First-principles data

Crystal, System, Functional, Remark, Result
gaseous bis(trimethylsilyl)tellurium (Te(SiMe3)2), "Te atom (bonded to 2 Si), molecule in vacuo", r2SCAN ΔSCF on r2SCAN+rVV10 geometries, "its lab check passed, but lacked some of these elements", core-level Te 3d5/2 binding-energy shift (relative to Te bonded to 2 C in gaseous TeEt2) -0.87 eV; initial-state part of the Te 3d5/2 shift (relative to Te bonded to 2 C in gaseous TeEt2) -0.48 eV; final-state (screening) part of the Te 3d5/2 shift (relative to Te bonded to 2 C in gaseous TeEt2) -0.39 eV
gaseous bis(tert-butyl)tellurium (Te(tBu)2), "Te atom (bonded to 2 C), molecule in vacuo", RPBE ΔSCF on r2SCAN+rVV10 geometries, "its lab check passed, but lacked some of these elements", core-level Te 3d5/2 binding-energy shift (relative to Te bonded to 2 C in gaseous TeEt2) -0.56 eV